With r2SCAN+U shifted to the HSE06 gap, we obtain for Li4MnPtO6 (C2) a n_∞ of 2.25, an electronic contribution to the dielectric constant of 5.05, a refractive index at 589 nm of 2.35, a double refraction at long wavelengths of 0.172, a birefringence Δn at 589 nm of 0.203 and an Abbe coefficient of 16.

Calculations on Na2Mn2OSe2 (I4/mmm) with r2SCAN shifted to the HSE06 gap yield a n_∞ of 2.27, an electronic contribution to the dielectric constant of 5.14, a refractive index at 589 nm of 2.40, a double refraction at long wavelengths of 0.019, a birefringence Δn at 589 nm of 0.040 and a lowest photon energy with direct absorption coefficient α_dir ≥ 1 μm⁻¹ of 3.13 eV.